Computed values

Within HSE06 + spin-orbit coupling, mobile holes (h⁺) in Bi6O12W (R-3) is found to have a Seebeck coefficient at 600 K (doping 1e+18 per cm³) of 656 μV/K, a Seebeck coefficient at 600 K (doping 1e+19 per cm³) of 458 μV/K, a Seebeck coefficient at 600 K (doping 1e+20 per cm³) of 268 μV/K and a Seebeck coefficient at 600 K (doping 1e+21 per cm³) of 110 μV/K.

Holes in NaCuZrS3 (Cmcm) was studied in HSE06 + spin-orbit coupling, where its Seebeck coefficient at 600 K (doping 1e+18 per cm³) equals 607 μV/K, its Seebeck coefficient at 600 K (doping 1e+19 per cm³) equals 409 μV/K, its Seebeck coefficient at 600 K (doping 1e+20 per cm³) equals 215 μV/K and its Seebeck coefficient at 600 K (doping 1e+21 per cm³) equals 77 μV/K.

N-type conduction in yttrium(III) bromide (YBr3) (R-3) was studied in HSE06 + spin-orbit coupling, where its Seebeck coefficient at 600 K (doping 1e+18 per cm³) equals -776 μV/K, its Seebeck coefficient at 600 K (doping 1e+19 per cm³) equals -578 μV/K, its Seebeck coefficient at 600 K (doping 1e+20 per cm³) equals -380 μV/K and its Seebeck coefficient at 600 K (doping 1e+21 per cm³) equals -182 μV/K.

Within HSE06 hybrid DFT, mobile holes (h⁺) in PPdPr (P63/mmc) is found to have a Seebeck coefficient at 600 K (doping 1e+18 per cm³) of -15 μV/K, a Seebeck coefficient at 600 K (doping 1e+19 per cm³) of -15 μV/K, a Seebeck coefficient at 600 K (doping 1e+20 per cm³) of -14 μV/K and a Seebeck coefficient at 600 K (doping 1e+21 per cm³) of -4 μV/K.

Within HSE06 + spin-orbit coupling, n-type conduction in Ba3Mo4O16Sr (P1) is found to have a Seebeck coefficient at 600 K (doping 1e+18 per cm³) of -730 μV/K, a Seebeck coefficient at 600 K (doping 1e+19 per cm³) of -531 μV/K, a Seebeck coefficient at 600 K (doping 1e+20 per cm³) of -334 μV/K and a Seebeck coefficient at 600 K (doping 1e+21 per cm³) of -147 μV/K.

Within HSE06 + spin-orbit coupling, n-type conduction in Ni4Sb4TiZr2 (I-42m) is found to have a Seebeck coefficient at 600 K (doping 1e+18 per cm³) of -594 μV/K, a Seebeck coefficient at 600 K (doping 1e+19 per cm³) of -432 μV/K, a Seebeck coefficient at 600 K (doping 1e+20 per cm³) of -243 μV/K and a Seebeck coefficient at 600 K (doping 1e+21 per cm³) of -98 μV/K.

Within r2SCAN + spin-orbit coupling, n-type conduction in AlPSi (R3m) is found to have a Seebeck coefficient at 600 K (doping 1e+18 per cm³) of -651 μV/K, a Seebeck coefficient at 600 K (doping 1e+19 per cm³) of -453 μV/K, a Seebeck coefficient at 600 K (doping 1e+20 per cm³) of -259 μV/K and a Seebeck coefficient at 600 K (doping 1e+21 per cm³) of -85 μV/K.

Within HSE06 + spin-orbit coupling, holes in ZrCl4 (P2/c) is found to have a Seebeck coefficient at 600 K (doping 1e+18 per cm³) of 776 μV/K, a Seebeck coefficient at 600 K (doping 1e+19 per cm³) of 577 μV/K, a Seebeck coefficient at 600 K (doping 1e+20 per cm³) of 380 μV/K and a Seebeck coefficient at 600 K (doping 1e+21 per cm³) of 188 μV/K.

N-type conduction in cesium triborate (CsB3O5) (P212121) was studied in HSE06 + spin-orbit coupling, where its Seebeck coefficient at 600 K (doping 1e+18 per cm³) equals -505 μV/K, its Seebeck coefficient at 600 K (doping 1e+19 per cm³) equals -309 μV/K and its Seebeck coefficient at 600 K (doping 1e+20 per cm³) equals -132 μV/K.

Electrons in AgScMo2O8 (P-3m1) was studied in HSE06 + spin-orbit coupling, where its Seebeck coefficient at 600 K (doping 1e+18 per cm³) equals -792 μV/K, its Seebeck coefficient at 600 K (doping 1e+19 per cm³) equals -594 μV/K, its Seebeck coefficient at 600 K (doping 1e+20 per cm³) equals -396 μV/K and its Seebeck coefficient at 600 K (doping 1e+21 per cm³) equals -201 μV/K.

Within r2SCAN + spin-orbit coupling, mobile holes (h⁺) in Al2Cu2STe3 (C2) is found to have a Seebeck coefficient at 600 K (doping 1e+18 per cm³) of 561 μV/K, a Seebeck coefficient at 600 K (doping 1e+19 per cm³) of 367 μV/K, a Seebeck coefficient at 600 K (doping 1e+20 per cm³) of 202 μV/K and a Seebeck coefficient at 600 K (doping 1e+21 per cm³) of 112 μV/K.

Within r2SCAN + spin-orbit coupling, mobile holes (h⁺) in GeNbRh (Pnma) (remark: The undoped crystal's own electrons and holes change the coefficient by 10 μV/K or more up to 10²¹ per cm³ at 300 K, up to 10²¹ at 600 K and up to 10²¹ at 900 K, and the second set's often at heavier doping and lower temperature too. Those values hang on the overlap, and on giving electrons and holes the same relaxation time. HSE06 gives these bands no gap) is found to have a Seebeck coefficient at 600 K (doping 1e+18 per cm³) of 15 μV/K, a Seebeck coefficient at 600 K (doping 1e+19 per cm³) of 15 μV/K, a Seebeck coefficient at 600 K (doping 1e+20 per cm³) of 17 μV/K and a Seebeck coefficient at 600 K (doping 1e+21 per cm³) of 29 μV/K.